Formula & Theory & Remark & Eb of the adatom relative to the free atom (negative = bound) [eV] \\
\hline
single Ru atom adsorbed on a pseudomorphic Ni bilayer on Cu(111) & RPBE & the same calculation in r2SCAN+rVV10 missed its lab check on metal adatoms; the added element's arrangement is assumed & -4.113 \\